calcium cadmium phosphide (Ca2CdP2) in Cmc21 by r2SCAN meta-GGA -> rms atomic displacement of calcium per Cartesian direction at 298 K 0.106 Å, rms atomic displacement of cadmium per Cartesian direction at 298 K 0.099 Å, rms atomic displacement of phosphorus per Cartesian direction at 298 K 0.095 Å
barium cobalt niobate in P-3m1 by r2SCAN+U -> rms atomic displacement of barium per Cartesian direction at 298 K 0.078 Å, rms atomic displacement of cobalt per Cartesian direction at 298 K 0.069 Å, rms atomic displacement of niobium per Cartesian direction at 298 K 0.057 Å, rms atomic displacement of oxygen per Cartesian direction at 298 K 0.085 Å
lanthanum titanium oxide (La4Ti3O12) in R-3 by r2SCAN meta-GGA -> rms atomic displacement of lanthanum per Cartesian direction at 298 K 0.078 Å, rms atomic displacement of titanium per Cartesian direction at 298 K 0.062 Å, rms atomic displacement of oxygen per Cartesian direction at 298 K 0.090 Å
sodium nickel oxide (Na2NiO2) in Cmc21 by r2SCAN+U -> rms atomic displacement of sodium per Cartesian direction at 298 K 0.105 Å, rms atomic displacement of nickel per Cartesian direction at 298 K 0.074 Å, rms atomic displacement of oxygen per Cartesian direction at 298 K 0.092 Å
copper mercury aluminum telluride (CuHg2AlTe4) in Pmn21 by r2SCAN+rVV10 -> rms atomic displacement of copper per Cartesian direction at 298 K 0.145 Å, rms atomic displacement of mercury per Cartesian direction at 298 K 0.170 Å, rms atomic displacement of aluminum per Cartesian direction at 298 K 0.121 Å, rms atomic displacement of tellurium per Cartesian direction at 298 K 0.124 Å
CoAsS in P213 by r2SCAN meta-GGA -> rms atomic displacement of cobalt per Cartesian direction at 298 K 0.054 Å, rms atomic displacement of arsenic per Cartesian direction at 298 K 0.057 Å, rms atomic displacement of sulfur per Cartesian direction at 298 K 0.059 Å
calcium indate in Fd-3m by r2SCAN meta-GGA -> rms atomic displacement of calcium per Cartesian direction at 298 K 0.081 Å, rms atomic displacement of indium per Cartesian direction at 298 K 0.072 Å, rms atomic displacement of oxygen per Cartesian direction at 298 K 0.083 Å
intermetallic YCr2Al20 in Fd-3m by r2SCAN meta-GGA -> rms atomic displacement of yttrium per Cartesian direction at 298 K 0.084 Å, rms atomic displacement of chromium per Cartesian direction at 298 K 0.068 Å, rms atomic displacement of aluminum per Cartesian direction at 298 K 0.091 Å